ωB97X-D3(BJ) gives the gas-phase protolysis Ni(tmeda)ClF + HF → Ni(tmeda)F2 + HCl (tmeda: tetramethylethylenediamine) an interatomic distance R(Ni-F) of the newly created bond in the first product of 1.85 Å, a MBO of the newly formed Ni–F bond in product 1 of 0.68, a Hirshfeld stockholder charge on the first product's nickel atom of 0.36 e, a new H–Cl bond length in the second product of 1.28 Å and a Mayer's bond order for the new hydrogen-chlorine bond in the second-listed product of 0.99.

r²SCAN+rVV10 predicts that the reaction Mg-O + NH3 → Mg-NH2 + H-O of one molecule with one Mg-O bond in glassy CaMgSi2O6 (at one 2.19 Å bond picked as typical, with the attacked Mg bonded to 6 O, and the leaving O to 1 Si, 2 Mg and 1 Ca at angles of 93°, 113° and 138° to the bond) (remark: this method missed its lab check on reaction energies; a learned potential made the glass; other bonds change too; the search is unsure in glasses with a metal) has a ΔE_rxn (vs. free molecule + empty glass, negative = favourable) of 1.49 eV.

PBEsol at r²SCAN's lattice predicts that Si on Al's site next to Zr on Al's site in α-Al2O3 [R-3c] (charge 0, C3 symmetry) has a ⟨d(Si–O)⟩ over 3 O neighbors of the defect Si of 1.732 Å.

r2SCAN meta-GGA predicts that P replacing C neighboring Mg replacing Si in 4H-silicon carbide (4H polytype, charge -1, C3v symmetry, atom: the defect's Mg, with 4 C and 1 P as neighbours) has a largest eigenvalue of the on-site force-constant matrix (all other atoms held fixed) of 17.6 eV/Å², an on-site force constant along the intermediate principal axis (all other atoms fixed) of 17.5 eV/Å² and a self-force constant along the softest principal axis with the rest of the lattice frozen of 13.5 eV/Å².

rev-vdW-DF2 gives the conversion of adsorbed CH3OH to adsorbed CH3O plus adsorbed hydrogen on Ru(0001) covered beforehand by 2.9 TMM per nm² (1.02 nm² cell, tmm: trimethylenemethane) (remark: this method missed its lab check on clean surfaces' barriers) an Ea from the adsorbed reactant of 0.82 eV, a transition-state energy relative to the separately adsorbed products of 1.33 eV and an apparent activation barrier, referenced to the gas-phase reactant of 0.56 eV.

HISS gives C on Si's site near the interface of SiO2 on the polar faces of 4H-SiC (1.3 Å into the amorphous SiO2 from interface 2, the C face, (000-1), of 4H-SiC against SiO2, at a site bonded to 4 O) (remark: one site in one model; a metastable level in HSE06; includes a wider rearrangement of the stack; involves a charge that breaks a bond of the interface's own; the same calculation in HSE06 missed its lab check) a (-1/-2) charge transition level above the VBM of 4H-SiC of 2.82 eV.

rev-vdW-DF2 gives the band of the bend of OH bonded to Si (mixed with the Si-O stretch of OH bonded to Si; motion of the slab's own bonds; 2 modes per cell) at the reacting site before the step O-H* + SiMe3(OEt) → O-SiMe2(OEt)* + CH4 on α-cristobalite SiO2(101) with a single-silanol density of 4.9 nm⁻² (1.6 nm² cell) (remark: not checked against measurements) an IIR per cell (E ⊥ surface) of 16 km/mol.

CCSD(T) with measured sublimation enthalpies predicts that the overall reaction RhF6(g) + 3 Al(CH3)3(g) → Rh(s) + 3 Al(CH3)F2(g) + 6 CH3(g) has a ΔHr at 298 K of -9.03 eV.

HSE06 ΔSCF predicts that an O atom (bonded to 1 O at 1.45 Å, 1 Hf at 2.11 Å and 1 In at 2.17 Å; 4.5 Å from the defect's centre; 0.2 Å into the amorphous In2O3 from the interface) at Al on In's site with added H (charge +3; 4.1 Å into the amorphous In2O3 from the interface) in a stack of amorphous HfO2 on an amorphous In2O3 substrate (remark: atoms' shifts narrowly missed their lab check; one small model of the interface; includes a wider rearrangement of the stack) has a core-level shift (CLS) of O 1s from its mean binding energy inside the pristine (defect-free) amorphous In2O3 of 2.93 eV.

DFT-LDA gives rock salt AlN with Zn on 12.5% of the cation sites and Ge on 12.5% of the cation sites (stress-free, one quasi-random Al36Zn6Ge6N48 cell) (remark: the same calculation in r2SCAN+rVV10 missed its lab check) a ΔE relative to wurtzite of 346.9 meV per formula unit.

r²SCAN-D4//ωB97X-D3(BJ) predicts that RhF5I + HI → RhF4I2 + HF (gas-phase protonolysis) (remark: the same calculation in ωB97M-V missed its lab check on transition metals' reaction enthalpies; spin-contaminated; a ground state's spin is unsure; a species has a lower, rearranged form) has a 298 K reaction enthalpy of -147.6 kJ/mol.

ωB97M-V//ωB97X-D3(BJ) gives an intermediate in the gas-phase ligand metathesis CoCl2 + Al(C2H5)3 → Co(C2H5)Cl + Al(C2H5)2Cl (quartet, with both the old and the new bonds) (remark: not checked against measurements) a H_rel (298 K, separated reactants as zero) of -133.2 kJ/mol.

HSE06 on r²SCAN+rVV10 geometries gives a bilayer of WSiGeN4 (N-Ge-N-W-N-Si-N from the bottom) on WSiGeN4 (N-Si-N-W-N-Ge-N from the bottom) in AbBcBbA BcCaCcB stacking (sites lettered from the bottom, anions in capitals) (remark: not checked against measurements) a difference in mean electrostatic potential at the atomic sites (upper layer minus lower) of 90.5 mV.

RPBE on r²SCAN geometries predicts that Fe dissolved in tungsten [Pm-3n, cubic] (remark: the same calculation in r2SCAN missed its lab check on differences between solutes) has an equilibrium activation energy for diffusion by the vacancy mechanism, relative to its most stable site of 6.21 eV.

r²SCAN+rVV10 predicts that the removal of one surface atom as H2O(g) on initially bare bixbyite Y2O3(111), after adsorbing 9.3 HCl per nm² (1.94 nm² cell) (remark: not checked against measurements; a rebuilt layer, which a real surface needn't reach; an upper bound) has a removal energy of the most easily removed site found, with surface species providing any ligands of 0.90 eV.

PBEsol on HSE06 geometries gives Zn replacing Ga neighboring Al replacing Ga in beta-gallium oxide [C2/m, monoclinic] (charge 0, spin 1/2, on the Ga site with 4 O at a mean 1.84 Å and the Ga site with 6 O at a mean 2.00 Å, about C1 symmetry, nucleus: O with 3 Ga at 1.86 to 2.00 Å, 2.45 Å from the atom with the most spin) an isotropic ¹⁷O HFCC of -25.5 MHz, a uniaxial hyperfine constant b of the oxygen-17 nucleus (A∥ = a + 2b) of -32.5 MHz, a ¹⁷O quadrupolar coupling constant CQ of 2.14 MHz and a Voronoi atomic spin population ρ of 0.204 electrons.

HSE06 hybrid DFT predicts that Ca on Ga's site next to Zn on Ga's site in wurtzite GaN [P63mc] (in its lowest form at each charge) (remark: the pair may not be bound; its two charges lie on unlike sites or axes; not checked against measurements) has a (−1/−2) charge transition level above the VBM of 1.38 eV, a shift per unit pressure of the (-1/-2) defect level measured from the valence band edge, ET − EV of 7 meV/GPa and a pressure coefficient of the depth of the (-1/-2) charge transition level below the conduction band edge of 32 meV/GPa.

TASK predicts that an Al vacancy near the interface of SiO2 on the polar faces of Al0.25Ga0.75N (5.8 Å into the Al0.25Ga0.75N from interface 1, the metal face, (0001), of Al0.25Ga0.75N against SiO2, at a site bonded to 4 N) (remark: one site in one model; a broken-symmetry spin state; the same calculation in HSE06 missed its lab check) has a spacing of the (q/q−1) and (q+1/q) charge transition levels, U_eff = ε(q/q−1) − ε(q+1/q), at q = 0 of 0.79 eV.

PBEsol ΔSCF on r²SCAN geometries gives an O atom (bonded to 1 Si at 1.57 Å and 1 Mg at 1.84 Å with an angle of 123°; bonded to the added Mg; 4.6 Å into the amorphous SiO2 from the electrode's outer plane) at Mg on Si's site (3.2 Å into the amorphous SiO2 from the electrode's outer plane) in a stack of amorphous SiO2 sandwiched between Mo(110) electrodes with 1.8 additional O atoms/nm² (remark: atoms' shifts narrowly missed their lab check; one small model of the interface; the stack has a lower, rebuilt form; includes a wider rearrangement of the stack) an O 1s core-level shift relative to the same atom in the defect-free structure of -1.34 eV, an initial-state component of the O 1s CLS vs. the same atom in the defect-free cell of -1.42 eV and a final-state component of the O 1s CLS vs. the same atom in the defect-free cell of 0.08 eV.

r2SCAN meta-GGA predicts that an In atom (bonded to 6 O; 3.18 Å from the defect) at interstitial H (charge +1; as a hydroxyl; nearest metals In at 2.3 Å, Ga at 2.4 Å, Ga at 2.7 Å, In at 3.0 Å and In at 3.2 Å) in a-InGaO (In:Ga = 2:1) (remark: such values missed their lab check, which had only other elements; a learned potential made the glass) has a ¹¹⁵In quadrupolar coupling constant C_Q of 213 MHz and an asymmetry parameter η of the electric field gradient tensor of 0.75.

r²SCAN on r²SCAN+rVV10 geometries predicts that a surface Ta atom (bonded to 10 Ta, and to 2 C and 2 O of the adsorbate; level with the adsorbate-free surface's top heavy atom; one of 2 alike) beside the adsorbed product of the step W(CO)5* → W(CO)4* + CO* (earlier: W(CO)6 dissociates at its bond to CO) on clean Ta(110) (coverage 0.81 per nm²) (remark: the product may have lower forms) has a Ta Bader charge (ground state) of 0.76 e, a net Bader charge of the core-ionized tantalum atom, core-hole charge included of 0.06 e and a range (max − min) of Ta 4f7/2 shifts over like atoms in the initial-state approximation of 0.10 eV.

HSE06 hybrid DFT gives Ni replacing Al in rhombohedral perovskite lanthanum aluminate (in its lowest form at each charge) (remark: rough, as the host's stress is far from linear; the supercell may bias an open shell's anisotropy; not checked against measurements) a rate of change of formation energy with (001) in-plane biaxial tensile strain at charge 0 of -48 meV/%, a strain derivative of the defect formation energy for uniaxial stress along [100] (tensile strain positive), charge state 0, minimum over defect orientations of -25 meV/% and a rate of change of the formation energy with uniaxial-stress tensile strain along [100], q = 0, highest value over orientations of 6 meV/%.

HSE06 hybrid DFT predicts that Si on B's site next to a vacancy of N in BN [F-43m] (charge 0, spin 1, about C3v symmetry, nucleus: N with 3 B at 1.55 to 1.57 Å and 1 Si at 1.85 Å, 1.85 Å from the atom with the most spin, mean of 3 alike) has a ¹⁴N Fermi contact hyperfine constant of 6.46 MHz, an axial part b of the ¹⁴N hyperfine interaction (A∥ = a_iso + 2b) of 1.02 MHz, a ¹⁴N nuclear quadrupole coupling constant of -1.03 MHz, a ηQ of 0.32, a Voronoi atomic spin population ρ of 0.036 electrons and a spin-up minus spin-down s occupation in the atom's PAW sphere of 0.004 electrons.

r2SCAN meta-GGA predicts that O replacing N at a screw-type threading dislocation with a c-type Burgers vector in aluminum nitride [P6_3mc, hexagonal] (Burgers vector [0001], line along [0001], lowest core structure found, one defect per 10.0 Å of line) has a shortest interatomic distance to O at the core in charge state +1 of 1.73 Å, a Löwdin charge on O at the dislocation core in charge state +1 of -0.82 e, a distance r from the core center, most stable site, charge state +1 of 0.9 Å and a ΔV/V (Voronoi) of its most favorable site in the clean core (q = +1) of 4.0 %.

r2SCAN meta-GGA gives RhSi [P213] (B20 structure, in tension along [110], other stresses relaxed) an initial modulus of elasticity of 259 GPa.

HSE06 on r²SCAN geometries predicts that an O atom (bonded to 2 Ga and 2 Zn; 2.90 Å from the defect) at an O vacancy holding one H (charge -1; as H on metal; the missing O was bonded to 1 Ga and 2 Zn; nearest metals Zn at 1.5 Å, Zn at 2.1 Å, Ga at 2.7 Å, Ga at 2.9 Å and Ga at 3.4 Å) in a-GaZnO (Ga:Zn = 1:1) (remark: such values missed their lab check; a learned potential made the glass; metals trap two of the electrons) has a ¹⁷O C_Q of 3.56 MHz.

r²SCAN molecular dynamics predicts that the recoil ejection of Hf from the surface of aminated monoclinic HfO2(001), with 3.8 bridging NH2 and 3.8 bridging OH per nm² (kick along the outward normal to the Hf atom, which has 5 Hf-O and 1 Hf-N bonds to the surface and lies 2.15 Å below the highest atom, 1.06 nm² cell at 0 K, one trajectory after a recoil of 12.29 eV, the departing fragment being the kicked atoms with any ligands that hung on them, less any that have broken away) (remark: may be off, as the trajectory didn't conserve energy well) has a sphere-projected magnetic moment of the leaving fragment at 14.8 fs of 0.00 μB, a sphere-projected magnetic moment of the leaving fragment at 31.3 fs of 0.00 μB, a sphere-projected magnetic moment of the leaving fragment at 50.8 fs of 0.00 μB, a sphere-projected magnetic moment of the leaving fragment at 76.3 fs of 0.00 μB, a sphere-projected magnetic moment of the leaving fragment at 109.3 fs of 0.00 μB and a sphere-projected magnetic moment of the leaving fragment at 154.3 fs of 0.00 μB.

ωB97M(2) with measured sublimation enthalpies predicts that the reaction Al(CH3CH(CH2)CH3)3(g) + 1/3 [CuCl]3(g) → Cu(s) + Al(CH3CH(CH2)CH3)2Cl(g) + CH3C(CH2)CH3(g) + 1/2 H2(g) (remark: the same calculation in ωB97M-V missed its lab check) has a ΔHr at 298 K of -0.43 eV.

HSE06 on r²SCAN geometries predicts that a metal with a share of the trapped electrons at an O vacancy (charge 0) in low-density amorphous InGaZnO4 (5.24 g/cm³) (remark: such values missed their lab check; a learned potential made the glass; some sites aren't minima in HSE06; some sites include a lasting rearrangement of the glass) has a mean absolute ⁷¹Ga quadrupolar coupling constant C_Q over 26 sites where that atom is Ga of 21.3 MHz, a magnitude of the weakest ⁷¹Ga NMR quadrupolar coupling C_Q among 26 such Ga sites of 9.9 MHz, a ⁷¹Ga QCC magnitude (C_Q), max. of 26 sites where the metal is Ga of 37.9 MHz and a SD (1σ) of absolute ⁷¹Ga C_Q values (26 Ga sites) of 7.6 MHz.

PBEsol on HSE06 geometries gives a Si dangling bond (backed by two O and one Si) with added Cl (charge 0; 1.8 Å into the amorphous SiO2 from the interface; nearest its centre are Cl at 1.0 Å, Si at 1.0 Å and O at 2.1 Å) in a stack of SiO2 on Si0.75Ge0.25(110) biaxially strained to the Si lattice constant (remark: atoms' shifts narrowly missed their lab check; one small model of the interface) an initial-state Si 2p binding energy shift due to the defect, for a single atom 3.9 Å from the defect centre of 0.06 eV, an initial-state O 1s binding energy shift due to the defect, for a single atom 4.1 Å from the defect centre of -0.01 eV, an initial-state Si 2p binding energy shift due to the defect, for a single atom 4.2 Å from the defect centre of -0.01 eV, an initial-state O 1s binding energy shift due to the defect, for a single atom 4.3 Å from the defect centre of 0.00 eV and an initial-state O 1s binding energy shift due to the defect, for a single atom 4.4 Å from the defect centre of 0.05 eV.

LDA on rescaled PBEsol geometries predicts that the (221) facet of cobalt [Fm-3m, cubic] (unreconstructed, vicinal to (111)) (remark: not checked against measurements) has a work function of 5.03 eV. As measured, Co (fcc, Fm-3m) has a work function of 5 eV.

HSE06 hybrid DFT predicts that C on Ga's site with added H near the interface of Si3N4 on the polar faces of GaN (3.7 Å into the GaN from interface 1, the Ga face, (0001), of GaN against Si3N4) (remark: one site in one model; the passivant doesn't stay bonded at the defect; this method missed its lab check) has a C-13 Fermi contact hyperfine constant A_iso of the most spin-polarized atom, charge state +1 of 220.7 MHz.